Simulation summary

r2SCAN meta-GGA run on orthorhombic IrNiW2 in Pmmm finished: reflectance (450 nm) = 57 %, reflectance (550 nm) = 61 %, reflectance (633 nm) = 62 %, reflectance (650 nm) = 62 %
r2SCAN meta-GGA run on orthorhombic Zn2Cu in Pnma finished: permittivity at 633 nm (ε1) = -8.1, permittivity at 633 nm (ε2) = 6.4
r²SCAN+rVV10 run on orthorhombic InCl in Cmcm finished: mean Bader charge (In) = 0.75 e, mean Bader charge (Cl) = -0.75 e
r²SCAN+U+rVV10 run on monoclinic CoMgRbCl5 in C2/c finished: field gradient Vzz (Rb) = 4.20 ×10²¹ V/m², field gradient's asymmetry (Rb) = 0.22, quadrupole coupling size (Rb) = 13.6 MHz, highest NQR line (Rb) = 6.83 MHz, field gradient Vzz (Mg) = -1.59 ×10²¹ V/m², field gradient's asymmetry (Mg) = 0.65
r2SCAN meta-GGA run on monoclinic PuZnKO5 in C2/c finished: distance to the next valence band of its spin = 0.10 eV
r²SCAN+rVV10 run on triclinic BiN3S4Cl4 in P-1 finished: electrons per atom (filled shells, S 3p) = 3.1, band centre from the valence band top (filled shells, S 3p) = -4.12 eV, electrons per atom (filled shells, Cl 3p) = 5.5, band centre from the valence band top (filled shells, Cl 3p) = -1.39 eV
r2SCAN meta-GGA run on Hf4Al3 in P6/mmm finished: nearest neighbours (Hf–Hf) = 2.60 Å, nearest neighbours (Al–Al) = 2.67 Å
r2SCAN meta-GGA run on monoclinic GaCuSeS in Cc finished: shear modulus = 35.7 GPa, Young's modulus = 92.7 GPa, Poisson ratio = 0.30, density = 5.04 g/cm³, hydrostatic bulk modulus = 77.1 GPa, universal anisotropy index = 0.80
HSE06 hybrid DFT run on tetragonal CaAgK2F6 in P4/mmm finished: sizes of the largest moments within atomic spheres (Ag) = 0.62 μB
r2SCAN meta-GGA run on orthorhombic Cu2Rh2La3Ge2Si2 in Immm finished: elastic constant (C11) = 170 GPa, elastic constant (C12) = 69.9 GPa, elastic constant (C13) = 76.4 GPa, elastic constant (C22) = 203 GPa, elastic constant (C23) = 69.8 GPa, elastic constant (C33) = 178 GPa
r²SCAN+rVV10 run on triclinic C32H22O2 in P-1 finished: distance to the next valence band = 1.15 eV
r²SCAN+rVV10 run on orthorhombic BiSnLa4N in Cmcm finished: net spin moment (with spin-orbit coupling) = 1.28 μB per formula unit